| Compound | Space group | Case | Method | Remark | Result |
|---|---|---|---|---|---|
| monoclinic As2Se3 | P21/c | P on As's site, on the 4e site with 3 Se neighbours at a mean 2.42 Å, in the growth that favours it most, with chemical potentials relative to the elements of -0.14 eV for P and -0.32 eV for As | r2SCAN+rVV10 with HSE06 band edges | not checked against measurements | formation energy at the VBM for charge state 0 0.01 eV; formation energy at the VBM for charge state -2 4.41 eV; defect formation energy with E_F halfway between the VBM and CBM 0.01 eV |
| cubic yttrium oxide | - | C dopant on an O site, in the growth that favours it most, with chemical potentials relative to the elements of -0.22 eV for C and -5.88 eV for O | r2SCAN with HSE06 band edges | not checked against measurements | formation energy at the VBM for charge state +3 -4.82 eV; formation energy at the VBM for charge state +2 -2.40 eV; formation energy at the VBM for charge state +1 0.68 eV; formation energy at the VBM for charge state 0 3.54 eV; formation energy at the VBM for charge state -1 6.96 eV; formation energy at the VBM for charge state -2 11.16 eV |